{"compound": "an interstitial O2 molecule in amorphous InGaZnO4 of low density (5.24 g/cm³)", "system": "charge -2, as a peroxide ion, with O bonded to Zn at 2.01 Å, Zn at 2.03 Å, and O bonded to Ga at 1.84 Å", "method": "DFT-r2SCAN", "remark": "a learned potential made the glass", "O–O bond length [Å]": 1.488, "highest harmonic vibrational frequency of the defect atoms (host fixed) [1/cm]": 879, "avg. Bader charge per atom of that O [e]": -0.70}